Calculated properties

- Nb2SiC (P63/mmc), on the lattice of Nb2AlC: optB86b-vdW electronic density of states near the Fermi level (within about 0.2 eV) 0.561 states/eV per atom